DFT results

Ga-on-Al substitutional defect near the amorphous Al2O3/amorphous InGaZn4O7 heterointerface (0.9 Å into the amorphous Al2O3 from interface 1, at a site bonded to 4 O) was studied in HSE06 (remark: one site in one model; shallow levels aren't counted), where its thermodynamically stable charge state for all Fermi levels in the gap of amorphous InGaZn4O7 equals 0.00 e.

Within r²SCAN, missing O atom with Cl added, near the boundary of amorphous HfO2 on amorphous InGaZn4O7 (0.6 Å into the amorphous InGaZn4O7 from interface 1) (remark: one site in one model; shallow levels aren't counted) is found to have a thermodynamically stable charge state for all Fermi levels in the gap of amorphous InGaZn4O7 of 1 e.